DFT results

We ran rev-vdW-DF2 on the reaction C2H2* → 2 CH* on Si-terminated ZrSi2(021) (axes c < a < b) (remark: this method missed its lab check) and found that its activation energy (E_a) relative to the adsorbed reactant state is 1.18 eV and its transition-state energy referenced to the vapor-phase reactant is -1.36 eV.
We ran r2SCAN+rVV10 on one NH3 molecule in Si30B8O72 glass (a borosilicate with cation ratio B:Si = 4:15) (at one cell's bottleneck, in a ring of 8 Si, 2 B and 10 O atoms, centred 2.02 Å from the nearest atom of the undisturbed glass, closest contact H to O 2.28 Å) (remark: not checked against measurements; the glass is a bond-switching model) and found that its gas permeation barrier, taken as the maximum insertion energy along the easiest path through the glass with respect to the free gas is -0.09 eV, its diffusion barrier (highest point on the lowest-barrier path through the glass, relative to the lowest-energy site) is 0.96 eV and its ZPE-corrected minus uncorrected permeation barrier is 0.10 eV.
We ran RPBE on intergranular diffusion of Cl along the Σ5 (310)[001] symmetrical tilt boundary in fcc Cu (remark: the same calculation in r2SCAN missed its lab check) and found that its E_m(Cl_Cu–V_Cu) along [001] is 0.97 eV, its E_m(Cl_Cu–V_Cu) along [1-30] is 1.22 eV, its activation energy for migration of the Cl interstitial or interstitialcy along [001] is 0.55 eV and its activation energy for migration of the Cl interstitial or interstitialcy along [1-30] is 0.90 eV.
We ran ωB97X-D3(BJ) on the pre-reaction complex of the gas-phase protolysis Ta(CH3O)(CH3)2Cl2 + CH3OH → Ta(CH3O)2(CH3)Cl2 + CH4 (total electron spin 0) and found that its Ta-C bond length (bond that breaks during the reaction) is 2.21 Å, its Mayer bond order of the reaction's scissile Ta–C bond is 0.97, its H-O bond length (bond that breaks during the reaction) is 0.97 Å, its Mayer bond order of the reaction's scissile H–O bond is 0.93, its r(Ta–O) for the bond made in the reaction is 2.30 Å and its MBO of the Ta–O bond that forms in the reaction is 0.36.